r2SCAN+U run on Co2S3O12 (Pbcn) finished: nearest-neighbour bond length d(S–O) = 1.45 Å, nearest-neighbour bond length d(Co–O) = 1.91 Å
r2SCAN+rVV10 run on C24H26N4O6S2 (P-1) finished: nearest-neighbour bond length d(H–N) = 1.02 Å, nearest-neighbour bond length d(C–H) = 1.08 Å, nearest-neighbour bond length d(C–N) = 1.33 Å, closest C–C contact distance = 1.37 Å, nearest-neighbour bond length d(O–S) = 1.46 Å
r2SCAN+rVV10 run on CdCeTlTe3 (Cmcm) finished: nearest-neighbour bond length d(Cd–Te) = 2.80 Å, nearest-neighbour bond length d(Ce–Te) = 3.20 Å, nearest-neighbour bond length d(Tl–Te) = 3.51 Å
r2SCAN run on scheelite-type NaIO4 (I41/a) finished: nearest-neighbour bond length d(I–O) = 1.78 Å, nearest-neighbour bond length d(Na–O) = 2.52 Å
r2SCAN+rVV10 run on CdMg3Br8 (R-3m) finished: nearest-neighbour bond length d(Mg–Br) = 2.68 Å, nearest-neighbour bond length d(Cd–Br) = 2.76 Å
r2SCAN run on Ba2Sr6Ag (Fm-3m) finished: nearest-neighbour bond length d(Sr–Ag) = 3.18 Å, nearest-neighbour bond length d(Ba–Sr) = 4.45 Å
r2SCAN+rVV10 run on Ni3K2Te4 (Fmmm) finished: nearest-neighbour bond length d(Ni–Te) = 2.49 Å, nearest-neighbour bond length d(K–Te) = 3.67 Å
r2SCAN run on U6Pd4Rb2S17 (P4/mnc) finished: nearest-neighbour bond length d(Pd–S) = 2.35 Å, nearest-neighbour bond length d(U–S) = 2.69 Å, nearest-neighbour bond length d(Rb–S) = 3.33 Å